crystal, space group, case, theory, a_iso(¹⁴N) [MHz], axial part b of the ¹⁴N hyperfine interaction (A∥ = a_iso + 2b) [MHz], quadrupolar coupling constant C_Q for nitrogen-14 [MHz], spin-up minus spin-down electron count in the atom's Voronoi cell [electrons]
wurtzite AlN, P63mc, "Ca on Al's site next to Ti on Al's site, charge +1, spin 1/2, about C1 symmetry, nucleus: N with 4 Al at 1.85 to 1.90 Å, 2.77 Å from the atom with the most spin", DD-PBE0 on HSE06 geometries, 4.11, 3.71, -0.10, 0.064